First-principles data

formula; symmetry; method; result
Y3Au4Zn2; Amm2; DFT (r2SCAN); formation energy per atom -0.8 eV atom⁻¹
Cu2MnSb; P4/mmm, #123; DFT (r2SCAN); "principal EFG component V_zz at the Cu site -1.81 ×10²¹ V/m²; quadrupole asymmetry parameter for copper 0.16; Cu NQCC (absolute value) 9.62 MHz; highest pure quadrupole resonance frequency of copper 4.83 MHz; principal EFG component V_zz at the Mn site -2.43 ×10²¹ V/m²; quadrupole asymmetry parameter for manganese 0.00"
Al5Ir6V; Immm, #71; DFT (r2SCAN); V-site μ_spin magnitude (incl. SOC) 1.77 μB
Cu2Ga2Se3Te; C2, #5; DFT (r2SCAN); r2SCAN gap without SOC 0.57 eV
Se2Ta3Te4; P3m1, #156; r²SCAN+rVV10; "occupation n_4p per Se atom 4.4; occupied Se 4p band center relative to the Fermi level -3.25 eV"
B2InNb4P; P-6m2, #187; DFT (r2SCAN); "shortest Nb–B distance 2.24 Å; shortest Nb–P distance 2.55 Å; shortest Nb–In distance 3.04 Å"
Ni3O8Zn2; C2/m, #12; r²SCAN+U; "G 56.7 GPa; E 153 GPa; Poisson coefficient 0.35; ρ_calc 5.73 g/cm^3; K 170 GPa; universal elastic anisotropy (A_U) 3.7"
NpO12Pa3Rb4; Im-3m, #229; DFT (r2SCAN); "formation energy relative to the convex hull 13 meV/atom; atomisation energy per atom 6.28 eV atom⁻¹; ρ_calc 7.29 g/cm^3; formation enthalpy with spin-orbit coupling -3.277 eV atom⁻¹"
F6NaPt; R-3, #148; DFT (r2SCAN); "Bader partial charge averaged over Na sites 0.92 e; Bader partial charge averaged over Pt sites 2.33 e; Bader partial charge averaged over F sites -0.54 e"
Sc3PtGa2; P4/mmm; DFT (r2SCAN); "G 45.2 GPa; E 118 GPa; Poisson coefficient 0.30; ρ_calc 7.08 g/cm^3; K 99.6 GPa; universal elastic anisotropy (A_U) 1.3"
Cr2Pd9Ag; P4/mmm; r²SCAN + SOC; "m_orb(Cr) for M ∥ c 0.021 μB; Cr orbital magnetic moment (spin quantization axis along a) 0.025 μB"
Cs5CuP2; P6_3/mmc, #194; r²SCAN+rVV10; "m_h (∥ ab) 2.4 m_0; c-axis hole effective mass 1.3 m_0"
GdNpCl6; C2; r²SCAN+rVV10; "occupation n_3p per Cl atom 5.4; chlorine 3p band centre (filled states only, valence band top at zero) -3.72 eV"
AlH2K; Cmcm, #63; DFT (r2SCAN); cell volume per atom 19 Å^3/atom
Cl2Hg2P; C2/m, #12; r²SCAN+rVV10; bulk elastic modulus 58 GPa
Au3Ca2Sr2; R-3m, #166; DFT (r2SCAN); "interband ε_2 at 3 eV 4.0; interband ε_2 at 5 eV 4.2"
SiTaZr; Pnma, #62; DFT (r2SCAN); "Bader partial charge averaged over Zr sites 1.39 e; Bader partial charge averaged over Ta sites 0.27 e; Bader partial charge averaged over Si sites -1.66 e"
AcB4O12V3; R3, #146; r²SCAN+U; "principal EFG component V_zz at the Ac site -10.2 ×10²¹ V/m²; quadrupole asymmetry parameter for actinium 0.00; principal EFG component V_zz at the V site -10.2 ×10²¹ V/m²; quadrupole asymmetry parameter for vanadium 0.47; V NQCC (absolute value) 12.9 MHz; highest pure quadrupole resonance frequency of vanadium 2.69 MHz"
CsP2ScSe7; C2, #5; r²SCAN+rVV10; selenium 4p band centre (filled states only, valence band top at zero) -1.99 eV
Mg4PdSn; C2/c; DFT (r2SCAN); "absorption cross section per particle volume (C_abs/V) for a small sphere immersed in water, 400 to 700 nm 12 μm²/μm³; absorption cross section per particle volume (C_abs/V) for a small sphere immersed in water, 700 to 1350 nm 3.7 μm²/μm³"
AcCaH2P; Cmcm, #63; r²SCAN shifted to the HSE06 gap; "calculated offset of the absorption onset above the band gap 0.43 eV; direct absorption onset at α = 10 μm⁻¹ 2.42 eV; direct optical absorption coefficient α at λ = 589 nm 5.3 per μm; theoretical maximum power conversion efficiency of a 0.5 μm thick solar cell from direct absorption 23.1 %"
La2Pt3InGa4; P-4m2; DFT (r2SCAN); calculated band gap 0.0 eV
fairfieldite (Ca2Mn(PO4)2·2H2O); -; r²SCAN+U; electron effective mass 0.50 m_0
Cs5P3Si; Pnma, #62; hybrid DFT (HSE06); calculated band gap 1.5 eV